First-principles data

DD-PBE0 on HSE06 geometries run on diamond cubic Si (Fd-3m), Zn on Si's site next to interstitial H, charge 0, spin 1/2, about C1 symmetry (remark: probably depends on the cell's size) finished: net spin on all the H atoms = 0.01 electrons, net spin on all the Si atoms = 0.90 electrons, net spin on all the Zn atoms = 0.09 electrons